Computed values

According to transition-state theory on rev-vdW-DF2//r2SCAN+rVV10, the reaction Ru(tmm)(CO)3 → Ru(tmm)(CO)2* + CO (Ru(tmm)(CO)3 = tricarbonyl(trimethylenemethane)ruthenium) at a full inhibitor layer of benzotriazole (bound by benzotriazole + OH* → C6H4N3* + H2O; 2.1 per nm²) on amorphous SiO₂ with 4.1 OH per 100 Å² of surface (1.45 nm² cell, gas at 10 Pa) (remark: not checked against measurements; an unconfirmed saddle; one patch of a glass that a learned potential made; the slab has a lower form; with estimated vibrations) has a log10 of the net rate per site in s⁻¹, ignoring competing reactions (150 °C) of -20.5, a log10 of the net rate per site in s⁻¹, ignoring competing reactions (250 °C) of -16.9 and a log10 of the net rate per site in s⁻¹, ignoring competing reactions (350 °C) of -14.5.

At the transition-state theory on optB88-vdW//r2SCAN+rVV10 level, the reaction [C5H6O2]H* + Hf(OtBu)4 → [C5H6O2]Hf(OtBu)3* + tBuOH (Hf(OtBu)4 = tetrakis(tert-butoxo)hafnium) at a full inhibitor layer of acetylacetone (enol) (bound by Hacac → C5H7O2* + ½ H2; 2.5 per nm²), less one molecule per cell, on bare Ru(0001) (1.57 nm² cell, gas at 10 Pa) (remark: not checked against measurements; an unconfirmed saddle; the separated products may be too high; with estimated vibrations) shows a log10 of the net rate per site in s⁻¹, ignoring competing reactions (150 °C) of 3.6, a log10 of the net rate per site in s⁻¹, ignoring competing reactions (250 °C) of 2.3 and a log10 of the net rate per site in s⁻¹, ignoring competing reactions (350 °C) of 1.1.